crystal; space group; functional; remark; me* [mₑ]
rhombohedral Sr3Bi2S4Te2; R-3m; HSE06+D3(BJ); -; 0.20
Be2CdZnTe4; P3m1; GGA-PBEsol; -; 0.37
triclinic ordered Zn0.5Cd0.5AlI4; P1; r2SCAN+D3(BJ); -; 0.61
monoclinic Rb2PdAsP; P21/m; rMS-RPBEl; -; 0.99
monoclinic ordered Cd0.2Mg0.8S0.4Te0.6; Cm; SOGGA; -; 0.18
cubic SrTiF6 (strontium fluorotitanate); Fm-3m; r²SCAN; doubtful; 5.62
tetragonal copper yttrium gallium selenide (Cu2YGaSe4); I-42m; HSE; doubtful; 0.39
monoclinic ordered CaAl0.5In1.5O4; Pm; GGA-PBEsol; -; 0.32
tetragonal copper titanium telluride (Cu4TiTe4); I-42m; GGA-PBEsol; -; 0.80
trigonal ordered Sc0.5In0.25Al0.25N; P3m1; GGA-PBEsol; -; 0.25
trigonal La2CN2O2; P-3m1; r²SCAN; doubtful; 1.40
orthorhombic SrAl2S2Se2; Cccm; r2SCAN+D4; -; 0.65
orthorhombic RbCsMgBr3Cl; Imm2; TASK; -; 0.50
KMg2BO3Cl2; R32; GGA-PBEsol; -; 0.51
rhombohedral lithium yttrium telluride (LiYTe2); R-3m; GGA-PBEsol; -; 0.36
rhombohedral potassium rubidium thallium chloride (KRb2TlCl6); R-3; r2SCAN+SOC; -; 0.91